GGA-PBE run on Sn2SiGeO8 (space group Immm) (remark: doubtful: it includes the strain energy of another functional's geometry) finished: ΔE_mix vs. Cmmm SnGeO4 and Cmmm SnSiO4 = 3.417 meV/atom